{"compound": "amorphous Pd80Si20 with one added Ru atom", "system": "largest interstitial voids as initial sites, relaxed, arithmetic mean over sites", "method": "DFT (r2SCAN)", "remark": "not checked against measurements; a learned potential made the glass; other atoms move most in some hops; the electronic state varies in some hops", "saddle-point energy of the lowest-barrier hop relative to bulk Ru [eV]": 2.60}
{"compound": "amorphous Ni55W45 with one added Rh atom", "system": "largest interstitial voids as initial sites, relaxed, arithmetic mean over sites", "method": "PBEsol on r²SCAN geometries", "remark": "not checked against measurements; a learned potential made the glass; other atoms move most in some hops; some hops don't start from their lowest state", "saddle-point energy of the lowest-barrier hop relative to bulk Rh [eV]": 1.89}
{"compound": "amorphous Ru70Ta30 with one added Ti atom", "system": "largest interstitial voids as initial sites, relaxed, arithmetic mean over sites", "method": "RPBE on r²SCAN geometries", "remark": "not checked against measurements; a learned potential made the glass; some hops end in hardly any well", "saddle-point energy of the lowest-barrier hop relative to bulk Ti [eV]": 0.80}
{"compound": "amorphous Ru80P20 with one added Ti atom", "system": "largest interstitial voids as initial sites, relaxed, arithmetic mean over sites", "method": "RPBE on r²SCAN geometries", "remark": "not checked against measurements; a learned potential made the glass; other atoms move most in some hops", "saddle-point energy of the lowest-barrier hop relative to bulk Ti [eV]": 0.64}
{"compound": "amorphous Cu50Zr50 with one added Ir atom", "system": "largest interstitial voids as initial sites, relaxed, arithmetic mean over sites", "method": "RPBE on r²SCAN geometries", "remark": "not checked against measurements; a learned potential made the glass; some hops end in hardly any well; other atoms move most in some hops", "saddle-point energy of the lowest-barrier hop relative to bulk Ir [eV]": -0.72}
{"compound": "an extra W atom in amorphous Ni60Nb40", "system": "relaxed from the largest voids, mean over sites", "method": "DFT (r2SCAN)", "remark": "not checked against measurements; a learned potential made the glass; other atoms move most in some hops", "saddle-point energy of the lowest-barrier hop relative to bulk W [eV]": 2.71}
{"compound": "amorphous Pd80Si20 with one added Al atom", "system": "largest interstitial voids as initial sites, relaxed, arithmetic mean over sites", "method": "PBEsol on r²SCAN geometries", "remark": "not checked against measurements; a learned potential made the glass; other atoms move most in some hops", "saddle-point energy of the lowest-barrier hop relative to bulk Al [eV]": -0.81}
{"compound": "amorphous Ru50Ti50 with one added Cu atom", "system": "largest interstitial voids as initial sites, relaxed, arithmetic mean over sites", "method": "RPBE on r²SCAN geometries", "remark": "not checked against measurements; a learned potential made the glass; some hops don't start from their lowest state; the glass settled further at some sites", "saddle-point energy of the lowest-barrier hop relative to bulk Cu [eV]": 1.21}
{"compound": "amorphous Pd80Si20 with one added Cu atom", "system": "largest interstitial voids as initial sites, relaxed, arithmetic mean over sites", "method": "PBEsol on r²SCAN geometries", "remark": "not checked against measurements; a learned potential made the glass; some hops end in hardly any well", "saddle-point energy of the lowest-barrier hop relative to bulk Cu [eV]": 1.27}
{"compound": "an extra W atom in amorphous Ru50Ta50", "system": "relaxed from the largest voids, mean over sites", "method": "RPBE on r²SCAN geometries", "remark": "not checked against measurements; a learned potential made the glass; some hops end in hardly any well", "saddle-point energy of the lowest-barrier hop relative to bulk W [eV]": 2.42}
{"compound": "amorphous Ru72B28 with one added Rh atom", "system": "largest interstitial voids as initial sites, relaxed, arithmetic mean over sites", "method": "PBEsol on r²SCAN geometries", "remark": "not checked against measurements; a learned potential made the glass; other atoms move most in some hops", "saddle-point energy of the lowest-barrier hop relative to bulk Rh [eV]": 2.38}
{"compound": "an extra Mo atom in amorphous Ru50Ti50", "system": "relaxed from the largest voids, mean over sites", "method": "PBEsol on r²SCAN geometries", "remark": "not checked against measurements; a learned potential made the glass", "saddle-point energy of the lowest-barrier hop relative to bulk Mo [eV]": 2.06}
{"compound": "amorphous Ni50Zr50 with one added Ru atom", "system": "largest interstitial voids as initial sites, relaxed, arithmetic mean over sites", "method": "RPBE on r²SCAN geometries", "remark": "not checked against measurements; a learned potential made the glass; other atoms move most in some hops; some hops don't start from their lowest state", "saddle-point energy of the lowest-barrier hop relative to bulk Ru [eV]": 0.44}
{"compound": "an extra Al atom in amorphous Ru80P20", "system": "relaxed from the largest voids, mean over sites", "method": "RPBE on r²SCAN geometries", "remark": "not checked against measurements; a learned potential made the glass; other atoms move most in some hops", "saddle-point energy of the lowest-barrier hop relative to bulk Al [eV]": 0.54}
{"compound": "an extra In atom in amorphous Ru50Ta50", "system": "relaxed from the largest voids, mean over sites", "method": "DFT (r2SCAN)", "remark": "not checked against measurements; a learned potential made the glass; some hops don't start from their lowest state", "saddle-point energy of the lowest-barrier hop relative to bulk In [eV]": 2.62}
{"compound": "amorphous Cu50Zr50 with one added Cu atom", "system": "largest interstitial voids as initial sites, relaxed, arithmetic mean over sites", "method": "DFT (r2SCAN)", "remark": "not checked against measurements; a learned potential made the glass; other atoms move most in some hops", "saddle-point energy of the lowest-barrier hop relative to bulk Cu [eV]": 0.74}
{"compound": "amorphous Ni50Zr50 with one added Ni atom", "system": "largest interstitial voids as initial sites, relaxed, arithmetic mean over sites", "method": "RPBE on r²SCAN geometries", "remark": "not checked against measurements; a learned potential made the glass; some hops end in hardly any well", "saddle-point energy of the lowest-barrier hop relative to bulk Ni [eV]": 0.24}
{"compound": "amorphous Pd80Si20 with one added Ir atom", "system": "largest interstitial voids as initial sites, relaxed, arithmetic mean over sites", "method": "DFT (r2SCAN)", "remark": "not checked against measurements; a learned potential made the glass; some hops end in hardly any well", "saddle-point energy of the lowest-barrier hop relative to bulk Ir [eV]": 2.11}
{"compound": "amorphous Ru50Ta50 with one added Ag atom", "system": "largest interstitial voids as initial sites, relaxed, arithmetic mean over sites", "method": "DFT (r2SCAN)", "remark": "not checked against measurements; a learned potential made the glass; some hops end in hardly any well", "saddle-point energy of the lowest-barrier hop relative to bulk Ag [eV]": 2.93}
{"compound": "amorphous Ru50Zr50 with one added W atom", "system": "largest interstitial voids as initial sites, relaxed, arithmetic mean over sites", "method": "RPBE on r²SCAN geometries", "remark": "not checked against measurements; a learned potential made the glass; other atoms move most in some hops", "saddle-point energy of the lowest-barrier hop relative to bulk W [eV]": 2.14}